CdF3Rb (#221) (-1.5% biaxial strain in the (110) plane) was studied in RPBE, where its volume equals 18.8 Å³/atom.